Computed values

## LiTiF5 (C2/c)
r²SCAN results
mean Bader charge on lithium atoms: 0.92 e
mean Bader charge on titanium atoms: 2.56 e
mean Bader charge on fluorine atoms: -0.70 e

## CaIr5Zr4 (P4/mmm)
r²SCAN results
mean Bader charge on calcium atoms: 1.34 e
mean Bader charge on zirconium atoms: 1.75 e
mean Bader charge on iridium atoms: -1.67 e

## HfO4Sr2 (Pbam)
r²SCAN results
mean Bader charge on strontium atoms: 1.57 e
mean Bader charge on hafnium atoms: 2.67 e
mean Bader charge on oxygen atoms: -1.45 e

## FeGa8Lu2 (P4/mmm)
r²SCAN results
mean Bader charge on lutetium atoms: 1.43 e
mean Bader charge on iron atoms: -0.25 e
mean Bader charge on gallium atoms: -0.33 e

## HfMo2 (P63/mmc)
r²SCAN results
mean Bader charge on hafnium atoms: 1.41 e
mean Bader charge on molybdenum atoms: -0.70 e

## GeRh4Zn3 (P4/mmm)
r²SCAN results
mean Bader charge on rhodium atoms: -0.50 e
mean Bader charge on zinc atoms: 0.50 e
mean Bader charge on germanium atoms: 0.48 e

## B4LaV (P6/mmm)
r²SCAN results
mean Bader charge on lanthanum atoms: 1.00 e
mean Bader charge on vanadium atoms: 1.40 e
mean Bader charge on boron atoms: -0.60 e

## AlAuLu (P-62m)
r²SCAN results
mean Bader charge on lutetium atoms: 1.69 e
mean Bader charge on gold atoms: -2.85 e
mean Bader charge on aluminum atoms: 1.17 e